Computed values

## Ca2Pt3AuGa4 (P-4m2, #115)
DFT-r2SCAN results
Ca 3d partial density of states at the Fermi level per eV per Ca atom: 0.42
Pt 5d partial density of states at the Fermi level per eV per Pt atom: 0.30
Au 5d partial density of states at the Fermi level per eV per Au atom: 0.12
Ga 4s partial density of states at the Fermi level per eV per Ga atom: 0.077
Ga 4p partial density of states at the Fermi level per eV per Ga atom: 0.51